First-principles data

TASK on r2SCAN geometries run on Ge_Mg-doped MgZnO2 (Pmc2_1, 3.12% of Mg sites, 6.6×10^20 cm^-3), ordered alloy, periodically repeated neutral dopants, lattice constants fixed at the undoped r2SCAN values, no SOC (remark: not checked against measurements) finished: calculated mean energy of the Ge s level in the gap (above the valence band edge) = 1.61 eV, calculated bottom of the Ge s level in the gap (above the valence band edge) = 1.57 eV, calculated top of the Ge s level in the gap (above the valence band edge) = 1.62 eV, filling of the Ge s level in the gap = 100 %, share on Ge of the Ge s level in the gap = 30 %